[r2SCAN] Co3NiSi4 (space group R3, no. 146), (01-12) surface plane, spin polarization neglected: E_surf = 1.73 J m-2
[Boltzmann equation in PET-MAD, on a structure that the potential relaxed and DFT didn't] YScTe2Se2 (space group C2/c), temperature: 300: Tr(κL)/3 at 300 K (BTE, ML interatomic potential) = 0.79 W/m·K, largest principal value of the lattice thermal conductivity tensor at 300 K (machine learning interatomic potential, phonon BTE) = 1.04 W/m·K, lowest directional lattice thermal conductivity at 300 K from the Boltzmann transport equation with a machine-learning interatomic potential = 0.59 W/m·K, highest-to-lowest directional ratio of lattice thermal conductivity κl at 300 K obtained by solving the BTE with a machine learning potential (MLP) = 1.76, average isotopically pure lattice thermal conductivity at 300 K (BTE, machine-learning potential) = 0.80 W/m·K, average phonon broadening relative to mode frequency at 300 K from the BTE with a machine-learning force field = 4.51 %
[r2SCAN] Fe4Co4BeAl3Si4 (space group P-43m, no. 215): modulus of rigidity = 166 GPa, elastic modulus (E) = 405 GPa
[r2SCAN] Pd4CuH2 (space group I4/m, no. 87): bulk modulus = 162 GPa
[r2SCAN+rVV10] BaCaV2O7 (space group Pnma): calculated Eg = 3.62 eV
[r2SCAN] W2OsN (space group P-6m2): modulus of rigidity = 194 GPa, elastic modulus (E) = 498 GPa
[HSE06] K3Bi2InS6 (space group R3m): calculated minimum direct energy gap = 0.70 eV
[r2SCAN+U+rVV10] Cu(BF4)F (space group P4/n, no. 85): largest atom-resolved magnetic moment = 0.81 Bohr magnetons, spontaneous magnetization = 0.00 T, energy by which FM order is favored over the best competing order = -48 meV per magnetic atom
[Boltzmann equation in r2SCAN] ordered Hg0.5Cd0.5Te (space group I-42d, no. 122), temperature: 300: r2SCAN BTE lattice thermal conductivity at 300 K, averaged over x, y and z = 0.87 W/m·K, lowest directional κL at 300 K (r2SCAN, phonon BTE) = 0.85 W/m·K, ratio of maximum to minimum directional lattice thermal conductivity at 300 K from the Boltzmann transport equation with the r2SCAN functional = 1.05, mean relative spectral width of the phonon modes at 300 K from Boltzmann transport theory at the r²SCAN level = 6.00 %, proportion of κL due to wave-like phonon tunnelling at 300 K (Boltzmann equation, r2SCAN) = 11.00 %
[r2SCAN+U] CuAuAl2O4 (space group P-6m2), temperature: 300: phonon thermal conductivity in the c direction at 300 K from the BTE with r2SCAN+U force constants = 25.77 W/m·K
[HSE06] CsGaOCl2 (space group Pbcm, no. 57): calculated Eg = 5.51 eV
[Boltzmann equation in PET-MAD, on a structure that the potential relaxed and DFT didn't] SrGe8O2 (space group P-3m1, no. 164), temperature: 300: Tr(κL)/3 at 300 K (BTE, ML interatomic potential) = 16.20 W/m·K, largest principal value of the lattice thermal conductivity tensor at 300 K (machine learning interatomic potential, phonon BTE) = 17.12 W/m·K, lowest directional lattice thermal conductivity at 300 K from the Boltzmann transport equation with a machine-learning interatomic potential = 14.36 W/m·K, highest-to-lowest directional ratio of lattice thermal conductivity κl at 300 K obtained by solving the BTE with a machine learning potential (MLP) = 1.19, average isotopically pure lattice thermal conductivity at 300 K (BTE, machine-learning potential) = 17.05 W/m·K, average phonon broadening relative to mode frequency at 300 K from the BTE with a machine-learning force field = 0.96 %